compound	system	theory	remark	result
Ru(0001) surface covered by a quarter monolayer of oxygen on hcp sites in a (2×2) pattern	reaction Hf(OtBu)4 → C16H35HfO4* + H* (by C-H scission, on the surface's metal atoms; Hf(OtBu)4 = tetrakis(tert-butoxo)hafnium), 1.76 nm² cell	optB88-vdW//r2SCAN+rVV10	not checked against measurements; other bonds change too	reaction energy before product desorption, relative to the separated reactants, with the surface annealed -1.74 eV
a-HfO2 at 6.7 OH nm⁻² with surface-bound O-Ru(EtCp)* from the Ru(EtCp)(dmpd) + O-H* ligand-exchange step with Hdmpd elimination	H2 adsorbed, 1.19 nm² cell, gas at 10 Pa	transition-state theory on optB88-vdW//r2SCAN+rVV10	not checked against measurements; one patch of a glass that a learned potential made; the reference surface relaxed to a lower form	log₁₀ of the equilibrium fractional surface coverage of the undissociated molecule at 250 °C, reactions excluded -9.6
Mo(110) with a (2×1) overlayer of 0.5 ML O in threefold hollow sites	reaction MoO2Cl2 → MoOCl2* + O* at a full inhibitor layer of aniline (bound by aniline → C6H6N* + ½ H2; 3.9 per nm²), 1.82 nm² cell	r2SCAN+rVV10	not checked against measurements; the top may be a constrained point on the way into the layer	apparent barrier (transition state vs. separated reactants) 0.47 eV; ETS(inhibited) − ETS(uninhibited), each at its best site 2.66 eV
bare W(110)	MoCl5 adsorbed on a full inhibitor layer of aniline (bound by aniline → C6H6N* + ½ H2; 2.7 per nm²), less one molecule per cell,, 1.48 nm² cell, gas at 10 Pa	transition-state theory on r2SCAN+rVV10	not checked against measurements; with estimated vibrations	log₁₀ of the equilibrium fractional surface coverage of the undissociated molecule at 400 °C, reactions excluded 0.0
bare TiN(100) surface	reaction RuO4 → RuO3* + O* at a full inhibitor layer of acetic acid (bound by AcOH → C2H3O2* + ½ H2; 5.6 per nm²), less one molecule per cell,, 1.78 nm² cell	optB88-vdW//r2SCAN+rVV10	not checked against measurements; its electronic state is in doubt	reaction energy with the products still adsorbed, referenced to the separated reactants -4.12 eV
bare Cu(100) surface	reaction [C4H9S]* + HfCl4 → Cl* + [C4H9S]HfCl3 at a full inhibitor layer of butanethiol (bound by BuSH → C4H9S* + ½ H2; 5.9 per nm²), less one molecule per cell,, 1.01 nm² cell	r2SCAN+rVV10	the reference layer relaxed to a lower form	Hf–S distance of the forming or breaking bond in the activated complex 2.47 Å; Hf–Cl distance of the forming or breaking bond in the activated complex 3.74 Å; Cl–Cu distance of the forming or breaking bond in the activated complex 2.26 Å
a-SiO2 with an OH site density of 4.1 sites/nm²	MoO2Cl2 adsorbed on a full inhibitor layer of (dimethylamino)dimethyl(3,3,3-trifluoropropyl)silane (bound by SiMe2(C2H4CF3)(NMe2) + H* → SiC5H10F3* + C2H7N; 2.1 per nm²), 1.45 nm² cell, gas at 10 Pa	transition-state theory on ωB97M-V//r2SCAN+rVV10	not checked against measurements; one patch of a glass that a learned potential made; the slab has a lower form; with estimated vibrations	log₁₀ of the equilibrium fractional surface coverage of the undissociated molecule at 400 °C, reactions excluded -9.3